Simulation summary

Formula  Space group  Case  Functional  Result  measured
Ba2MoWO8  I-4  -  PBE0@PBE  theoretical energy gap 6.69 eV  -
hexagonal NiTe (10-10)  -  film 6.9 angstroms in thickness  GGA-PBEsol  average nearest-neighbor distance ⟨d_NN⟩ 2.548 Å; geometric slab thickness excluding atomic radii 5.543 Å; smallest interatomic separation 2.497 Å  -
Al7GaTe2Se2S4  -  nanosheet  MACE-MPA-0 (machine-learned potential)  alloy formation energy referenced to the corresponding Al4TeSeS2 and Ga4TeSeS2 sheets -10.81 meV/atom  -
FeNiB (iron nickel boride)  Ima2  (010) face, film 10.0 angstroms in thickness  LDA  work function Φ 3.88 eV  -
Cd4ZnSe5 (cadmium zinc selenide)  I-4m2  -  GGA-PBEsol  K_0 54 GPa  -
L10 CoNi  P4/mmm  -  GGA-PBEsol  mean density of states in a window of roughly ±0.2 eV centred on E_F 1.113 states/eV per atom; average electron speed at the Fermi level 3.205 10⁵ m/s; electron spin polarization in an energy window around E_F -73.08 %; largest local magnetic moment (spin contribution) 1.657 Bohr magnetons  CoNi (Fm-3m): ordered moment 1.8 μB (for Co, neutron diffraction)
Mg2ZnO3 (magnesium zinc oxide)  Immm  -  GGA-PBEsol  lattice constant a 2.997 Å; b-axis lattice constant 4.229 Å; lattice parameter c 8.970 Å; ρ_calc 4.733 g/cm^3; average nearest-neighbor distance ⟨d_NN⟩ 2.103 Å; average distance d_avg from Zn to the 6 nearest atoms 2.133 Å  -
Al2PAs  R3m  -  LDA  lattice constant a 3.910 Å; lattice parameter c 19.16 Å  -